{"formula": "monoclinic HfO2", "sg": "P21/c", "case": "S on O's site next to a vacancy of O", "xc": "hybrid DFT (HSE06)", "remark": "a level of S_O–v_O may be missing", "metastable charge-state transition level (5+/4+) referenced to the VBM [eV]": 0.03, "metastable charge-state transition level (5+/4+) under the CBM [eV]": 5.65, "metastable charge-state transition level (4+/3+) referenced to the VBM [eV]": 2.19, "metastable charge-state transition level (4+/3+) under the CBM [eV]": 3.50, "metastable charge-state transition level (3+/2+) referenced to the VBM [eV]": 0.99, "metastable charge-state transition level (3+/2+) under the CBM [eV]": 4.70}
{"formula": "m-zirconium dioxide", "case": "carbon–fluorine complex (C_O–F_O)", "xc": "hybrid DFT (HSE06)", "metastable charge-state transition level (0/-) referenced to the VBM [eV]": 2.38, "metastable charge-state transition level (0/-) under the CBM [eV]": 2.83}